PBE+D3(BJ) predicts that P4SeS5 (No. 8) (at 1 GPa) has a lowest Γ-point phonon frequency excluding acoustic modes (imaginary reported as negative) of 66.30 1/cm.
DFT-r2SCAN gives YGaO3 (No. 148) (R-3 order with 43% unlike pairs) a ΔEf of -2.79 eV/atom.
optB88-vdW gives Li2PbNAs (No. 123) (remark: without LO-TO splitting) a highest phonon wavenumber at q = 0 (without LO–TO splitting) of 528 1/cm.
PBE+D3(BJ) predicts that In2Ga2SSe3 (No. 156) (+1.5% biaxial strain in the (0001) plane) has a V/N of 26.7 Å³/atom.